Computed values

1. BaAl2In2O7 [P63/m], at 4.5 GPa: TASK (remark: doubtful) hole effective mass (harmonic mean over directions) 2.021 m₀
2. TiW3S8 [P-6m2, hexagonal]: rev-vdW-DF2 ΔEf -1.05 eV per atom
3. Zr3HfS6Se2 [P3m1, trigonal]: rev-vdW-DF2 (remark: doubtful: the gap is so narrow that the bands may be crossed or inverted) theoretical direct band gap 0.641 eV
4. Sn3MgN4 [Pm-3m, cubic]: BLYP average volume per atom 13.7 Å3/atom
5. SnPb4Se4Te [R3m, rhombohedral]: DFT-LDA (remark: doubtful: it includes the strain energy of another functional's geometry) ΔEf -0.47 eV per atom
6. AlGaCu2S4 [I-4, tetragonal], uniaxial [110] strain of +1.5%: DFT (PBEsol) hole effective mass (harmonic mean over directions) 0.500 m₀, E_strain 1.203 meV atom⁻¹, axial stress under uniaxial loading (tensile positive) 1.490 GPa
7. InSc5N6 [P2/m, monoclinic]: PET-MAD-S 1.6 (machine-learned potential) incompressibility 192 GPa
8. AlN [F-43m, cubic]: WC theoretical energy band gap 3.23 eV [measured: band gap 5.4 eV (zincblende, 0 K)]
9. CaH2 [P42/mnm, tetragonal]: OFR2 theoretical direct band gap 3.060 eV
10. PNO2Br6 [C2/m, monoclinic]: rev-vdW-DF2 average volume per atom 24.6 Å3/atom
11. NiWSb2 [P63/mmc]: HSE06 hybrid DFT ΔEf 0.16 eV per atom
12. ZrMo4 [I4/m, tetragonal], with the lattice vectors of Ta4Zr: WC electronic DOS in a window of about ±0.2 eV centered on the Fermi energy 0.676 states/eV per atom
13. Ni4RuTa [F-43m, cubic]: HSE06 hybrid DFT (remark: doubtful) ΔEf -0.17 eV per atom
14. Ta3W2Nb [Cmmm]: r2SCAN meta-GGA (remark: doubtful: it includes the strain energy of another functional's geometry) ΔEf -0.05 eV per atom
15. NiCrF6 [R-3, rhombohedral]: HSE06 hybrid DFT cell length a 5.072 Å, length of lattice vector c 13.21 Å, density ρ 3.804 g/cc, average nearest-neighbor distance 1.840 Å, min. F–1NN distance 1.817 Å, longest center-to-vertex distance in the F coordination polyhedron 2.005 Å
16. InB4P4Sb [R3m]: TASK electronic DOS in a window of about ±0.2 eV centered on the Fermi energy 0.141 states/eV per atom
17. Ni2UB2C [I4/mmm, tetragonal], uniaxial [110] strain of +1.5%: BEEF-vdW electronic DOS in a window of about ±0.4 eV centered on the Fermi energy 0.957 states/eV per atom, largest local spin magnetic moment μ_spin 1.552 μB
18. Ti6CoS2 [P-62m]: SevenNet-l3i5 (machine-learned potential) ΔEf -0.81 eV per atom
19. TaAs [P-62m]: DFT (PBEsol) average volume per atom 19.6 Å3/atom
20. Sn5Fe5Zr4Er [R3m, rhombohedral]: DFT (PBE) ΔEf -0.17 eV per atom
21. SnPdCa [P21/c, monoclinic]: MACE-MPA-0 (machine-learned potential) ΔEf -0.74 eV per atom
22. Ni2ZrTi [C2/m], at 7.5 GPa: r2SCAN meta-GGA electronic DOS in a window of about ±0.2 eV centered on the Fermi energy 0.519 states/eV per atom
23. In3Cu2Co2Sb3 [P3m1]: r2SCAN meta-GGA stiffness matrix element C33 125.5 GPa, stiffness matrix element C44 46.22 GPa, Poisson's ratio νH in the Hill approximation 0.321, longitudinal sound speed in the polycrystalline material 4.096 km s⁻¹, polycrystalline transverse sound velocity 2.102 km s⁻¹, Debye temperature (elastic) 261.2 K
24. MgHg3CdSe5 [C2221, orthorhombic]: HSE06 hybrid DFT average volume per atom 28.7 Å3/atom